DFT results

SiNCl (Pca2_1, #29) by r2SCAN meta-GGA → K0 30 GPa